DFT results

DFT-PBE gives tetragonal Ni8Ag2Cu2SnSb3 (space group I4/mmm) (remark: doubtful: it includes the strain energy of another functional's geometry) an excess enthalpy over a mechanical mixture of P4/mmm Ni4AgCuSn2 and P4/mmm Ni4AgCuSb2 of 1.255 meV per atom.